DFT results

[r²SCAN + spin-orbit coupling] B-type Sc2O3 (space group C2/m), holes: thermoelectric power at 600 K and a carrier density of 1e+18 cm⁻³ = 731 μV/K, thermoelectric power at 600 K and a carrier density of 1e+19 cm⁻³ = 534 μV/K, thermoelectric power at 600 K and a carrier density of 1e+20 cm⁻³ = 341 μV/K, thermoelectric power at 600 K and a carrier density of 1e+21 cm⁻³ = 177 μV/K
[r²SCAN + spin-orbit coupling] Bi2 F4 O1 (space group C2/c), positive charge carriers (holes): thermoelectric power at 600 K and a carrier density of 1e+18 cm⁻³ = 762 μV/K, thermoelectric power at 600 K and a carrier density of 1e+19 cm⁻³ = 564 μV/K, thermoelectric power at 600 K and a carrier density of 1e+20 cm⁻³ = 366 μV/K, thermoelectric power at 600 K and a carrier density of 1e+21 cm⁻³ = 170 μV/K
[r²SCAN + spin-orbit coupling] F8 In2 Zn3 (space group C2/m), conduction-band electrons: thermoelectric power at 600 K and a carrier density of 1e+18 cm⁻³ = -670 μV/K, thermoelectric power at 600 K and a carrier density of 1e+19 cm⁻³ = -472 μV/K, thermoelectric power at 600 K and a carrier density of 1e+20 cm⁻³ = -279 μV/K, thermoelectric power at 600 K and a carrier density of 1e+21 cm⁻³ = -113 μV/K
[r²SCAN + spin-orbit coupling] zinc-blende magnesium selenide (space group F-43m), conduction-band electrons: thermoelectric power at 600 K and a carrier density of 1e+18 cm⁻³ = -388 μV/K, thermoelectric power at 600 K and a carrier density of 1e+19 cm⁻³ = -200 μV/K, thermoelectric power at 600 K and a carrier density of 1e+20 cm⁻³ = -69 μV/K
[r²SCAN + spin-orbit coupling] chalcostibite-type copper antimony diselenide, positive charge carriers (holes) (remark: The undoped crystal's own electrons and holes change the coefficient by 10 μV/K or more up to 10¹⁸ per cm³ at 600 K and up to 10²⁰ at 900 K, and the second set's often at heavier doping and lower temperature too. Those values, of which some even have their sign reversed, hang on the gap, and on giving electrons and holes the same relaxation time. r2SCAN usually makes a gap too narrow. HSE06 gives these bands a gap of 1.14 eV): thermoelectric power at 600 K and a carrier density of 1e+18 cm⁻³ = 343 μV/K, thermoelectric power at 600 K and a carrier density of 1e+19 cm⁻³ = 513 μV/K, thermoelectric power at 600 K and a carrier density of 1e+20 cm⁻³ = 322 μV/K, thermoelectric power at 600 K and a carrier density of 1e+21 cm⁻³ = 144 μV/K
[r²SCAN + spin-orbit coupling] half-Heusler TiPtSn (space group F-43m), positive charge carriers (holes) (remark: The undoped crystal's own electrons and holes change the coefficient by 10 μV/K or more up to 10¹⁸ per cm³ at 600 K and up to 10¹⁹ at 900 K, and the second set's often at heavier doping and lower temperature too. Those values hang on the gap, and on giving electrons and holes the same relaxation time): thermoelectric power at 600 K and a carrier density of 1e+18 cm⁻³ = 689 μV/K, thermoelectric power at 600 K and a carrier density of 1e+19 cm⁻³ = 503 μV/K, thermoelectric power at 600 K and a carrier density of 1e+20 cm⁻³ = 308 μV/K, thermoelectric power at 600 K and a carrier density of 1e+21 cm⁻³ = 134 μV/K
[r²SCAN + spin-orbit coupling] Mg(BH4)2 (space group P42nm), holes: thermoelectric power at 600 K and a carrier density of 1e+18 cm⁻³ = 827 μV/K, thermoelectric power at 600 K and a carrier density of 1e+19 cm⁻³ = 629 μV/K, thermoelectric power at 600 K and a carrier density of 1e+20 cm⁻³ = 431 μV/K, thermoelectric power at 600 K and a carrier density of 1e+21 cm⁻³ = 235 μV/K
[HSE06 + spin-orbit coupling] N2 O1 Sr1 W1 (space group P1), positive charge carriers (holes): thermoelectric power at 600 K and a carrier density of 1e+18 cm⁻³ = 670 μV/K, thermoelectric power at 600 K and a carrier density of 1e+19 cm⁻³ = 472 μV/K, thermoelectric power at 600 K and a carrier density of 1e+20 cm⁻³ = 276 μV/K, thermoelectric power at 600 K and a carrier density of 1e+21 cm⁻³ = 95 μV/K
[r²SCAN + spin-orbit coupling] As2 S1 Se2 (space group R3m), conduction-band electrons (remark: The undoped crystal's own electrons and holes change the coefficient by 10 μV/K or more up to 10¹⁹ per cm³ at 900 K, and the second set's often at heavier doping and lower temperature too. Those values hang on the gap, and on giving electrons and holes the same relaxation time. r2SCAN usually makes a gap too narrow. HSE06 gives these bands a gap of 0.97 eV): thermoelectric power at 600 K and a carrier density of 1e+18 cm⁻³ = -560 μV/K, thermoelectric power at 600 K and a carrier density of 1e+19 cm⁻³ = -374 μV/K, thermoelectric power at 600 K and a carrier density of 1e+20 cm⁻³ = -197 μV/K, thermoelectric power at 600 K and a carrier density of 1e+21 cm⁻³ = -108 μV/K
[r²SCAN + spin-orbit coupling] P3 Rh1 Si3 (space group P21), conduction-band electrons: thermoelectric power at 600 K and a carrier density of 1e+18 cm⁻³ = -674 μV/K, thermoelectric power at 600 K and a carrier density of 1e+19 cm⁻³ = -476 μV/K, thermoelectric power at 600 K and a carrier density of 1e+20 cm⁻³ = -281 μV/K, thermoelectric power at 600 K and a carrier density of 1e+21 cm⁻³ = -109 μV/K
[r²SCAN + spin-orbit coupling] LiGaRh4O8 (space group F-43m), electrons (remark: The undoped crystal's own electrons and holes change the coefficient by 10 μV/K or more up to 10¹⁸ per cm³ at 900 K, and the second set's often at heavier doping and lower temperature too. Those values hang on the gap, and on giving electrons and holes the same relaxation time. r2SCAN usually makes a gap too narrow. HSE06 gives these bands a gap of 2.67 eV): thermoelectric power at 600 K and a carrier density of 1e+18 cm⁻³ = -608 μV/K, thermoelectric power at 600 K and a carrier density of 1e+19 cm⁻³ = -410 μV/K, thermoelectric power at 600 K and a carrier density of 1e+20 cm⁻³ = -220 μV/K, thermoelectric power at 600 K and a carrier density of 1e+21 cm⁻³ = -75 μV/K
[HSE06 + spin-orbit coupling] Ag1 Ga5 S4 Se4 (space group P-42m), conduction-band electrons: thermoelectric power at 600 K and a carrier density of 1e+18 cm⁻³ = -392 μV/K, thermoelectric power at 600 K and a carrier density of 1e+19 cm⁻³ = -206 μV/K, thermoelectric power at 600 K and a carrier density of 1e+20 cm⁻³ = -96 μV/K
[r²SCAN + spin-orbit coupling] Ba2 S6 Sc1 Ta1 (space group P21/c), conduction-band electrons (remark: The undoped crystal's own electrons and holes change the coefficient by 10 μV/K or more up to 10¹⁸ per cm³ at 900 K, and the second set's often at heavier doping and lower temperature too. Those values hang on the gap, and on giving electrons and holes the same relaxation time. r2SCAN usually makes a gap too narrow. HSE06 gives these bands a gap of 1.47 eV): thermoelectric power at 600 K and a carrier density of 1e+18 cm⁻³ = -655 μV/K, thermoelectric power at 600 K and a carrier density of 1e+19 cm⁻³ = -457 μV/K, thermoelectric power at 600 K and a carrier density of 1e+20 cm⁻³ = -262 μV/K, thermoelectric power at 600 K and a carrier density of 1e+21 cm⁻³ = -83 μV/K
[r²SCAN + spin-orbit coupling] In1 Ir2 Nb2 Sb1 (space group I-42d), conduction-band electrons (remark: The undoped crystal's own electrons and holes change the coefficient by 10 μV/K or more up to 10¹⁸ per cm³ at 600 K and up to 10¹⁹ at 900 K, and the second set's often at heavier doping and lower temperature too. Those values hang on the gap, and on giving electrons and holes the same relaxation time. HSE06 gives these bands a gap of 1.00 eV): thermoelectric power at 600 K and a carrier density of 1e+18 cm⁻³ = -512 μV/K, thermoelectric power at 600 K and a carrier density of 1e+19 cm⁻³ = -349 μV/K, thermoelectric power at 600 K and a carrier density of 1e+20 cm⁻³ = -170 μV/K, thermoelectric power at 600 K and a carrier density of 1e+21 cm⁻³ = -50 μV/K
[r²SCAN + spin-orbit coupling] Ga1 La2 N3 (space group C2/c), conduction-band electrons: thermoelectric power at 600 K and a carrier density of 1e+18 cm⁻³ = -670 μV/K, thermoelectric power at 600 K and a carrier density of 1e+19 cm⁻³ = -473 μV/K, thermoelectric power at 600 K and a carrier density of 1e+20 cm⁻³ = -282 μV/K, thermoelectric power at 600 K and a carrier density of 1e+21 cm⁻³ = -118 μV/K
[HSE06 + spin-orbit coupling] Ba2B10O17 (space group P-1), electrons: thermoelectric power at 600 K and a carrier density of 1e+18 cm⁻³ = -589 μV/K, thermoelectric power at 600 K and a carrier density of 1e+19 cm⁻³ = -392 μV/K, thermoelectric power at 600 K and a carrier density of 1e+20 cm⁻³ = -211 μV/K, thermoelectric power at 600 K and a carrier density of 1e+21 cm⁻³ = -89 μV/K
[r²SCAN + spin-orbit coupling] tetragonal lithium yttrium fluoride, positive charge carriers (holes) (remark: The holes are so heavy that they may hop rather than move in bands, which the calculation assumes): thermoelectric power at 600 K and a carrier density of 1e+18 cm⁻³ = 912 μV/K, thermoelectric power at 600 K and a carrier density of 1e+19 cm⁻³ = 714 μV/K, thermoelectric power at 600 K and a carrier density of 1e+20 cm⁻³ = 515 μV/K, thermoelectric power at 600 K and a carrier density of 1e+21 cm⁻³ = 316 μV/K
[HSE06 + spin-orbit coupling] Mo1 O6 Sb2 (space group P-1), conduction-band electrons: thermoelectric power at 600 K and a carrier density of 1e+18 cm⁻³ = -629 μV/K, thermoelectric power at 600 K and a carrier density of 1e+19 cm⁻³ = -431 μV/K, thermoelectric power at 600 K and a carrier density of 1e+20 cm⁻³ = -233 μV/K, thermoelectric power at 600 K and a carrier density of 1e+21 cm⁻³ = -50 μV/K
[r²SCAN + spin-orbit coupling] half-Heusler NbRuSb (space group F-43m), holes (remark: The undoped crystal's own electrons and holes change the coefficient by 10 μV/K or more up to 10¹⁸ per cm³ at 600 K and up to 10¹⁹ at 900 K, and the second set's often at heavier doping and lower temperature too. Those values, of which some even have their sign reversed, hang on the gap, and on giving electrons and holes the same relaxation time. HSE06 gives these bands a gap of 1.00 eV): thermoelectric power at 600 K and a carrier density of 1e+18 cm⁻³ = 327 μV/K, thermoelectric power at 600 K and a carrier density of 1e+19 cm⁻³ = 509 μV/K, thermoelectric power at 600 K and a carrier density of 1e+20 cm⁻³ = 321 μV/K, thermoelectric power at 600 K and a carrier density of 1e+21 cm⁻³ = 145 μV/K
[HSE06 + spin-orbit coupling] S4 Sr1 Y2 (space group Cmcm), positive charge carriers (holes): thermoelectric power at 600 K and a carrier density of 1e+18 cm⁻³ = 632 μV/K, thermoelectric power at 600 K and a carrier density of 1e+19 cm⁻³ = 435 μV/K, thermoelectric power at 600 K and a carrier density of 1e+20 cm⁻³ = 246 μV/K, thermoelectric power at 600 K and a carrier density of 1e+21 cm⁻³ = 99 μV/K
[HSE06 + spin-orbit coupling] Ca2 N2 Sr1 (space group P-3m1), conduction-band electrons: thermoelectric power at 600 K and a carrier density of 1e+18 cm⁻³ = -427 μV/K, thermoelectric power at 600 K and a carrier density of 1e+19 cm⁻³ = -238 μV/K, thermoelectric power at 600 K and a carrier density of 1e+20 cm⁻³ = -123 μV/K, thermoelectric power at 600 K and a carrier density of 1e+21 cm⁻³ = -105 μV/K
[r²SCAN + spin-orbit coupling] LaWN3 (space group R3c), holes (remark: The undoped crystal's own electrons and holes change the coefficient by 10 μV/K or more up to 10¹⁸ per cm³ at 900 K, and the second set's often at heavier doping and lower temperature too. Those values hang on the gap, and on giving electrons and holes the same relaxation time. r2SCAN usually makes a gap too narrow. HSE06 gives these bands a gap of 1.91 eV): thermoelectric power at 600 K and a carrier density of 1e+18 cm⁻³ = 737 μV/K, thermoelectric power at 600 K and a carrier density of 1e+19 cm⁻³ = 539 μV/K, thermoelectric power at 600 K and a carrier density of 1e+20 cm⁻³ = 342 μV/K, thermoelectric power at 600 K and a carrier density of 1e+21 cm⁻³ = 160 μV/K
[r²SCAN + spin-orbit coupling] trirutile-type magnesium tantalate, positive charge carriers (holes): thermoelectric power at 600 K and a carrier density of 1e+18 cm⁻³ = 668 μV/K, thermoelectric power at 600 K and a carrier density of 1e+19 cm⁻³ = 470 μV/K, thermoelectric power at 600 K and a carrier density of 1e+20 cm⁻³ = 275 μV/K, thermoelectric power at 600 K and a carrier density of 1e+21 cm⁻³ = 106 μV/K
[HSE06 + spin-orbit coupling] glaserite-type K3LuV2O8, conduction-band electrons: thermoelectric power at 600 K and a carrier density of 1e+18 cm⁻³ = -711 μV/K, thermoelectric power at 600 K and a carrier density of 1e+19 cm⁻³ = -513 μV/K, thermoelectric power at 600 K and a carrier density of 1e+20 cm⁻³ = -318 μV/K, thermoelectric power at 600 K and a carrier density of 1e+21 cm⁻³ = -144 μV/K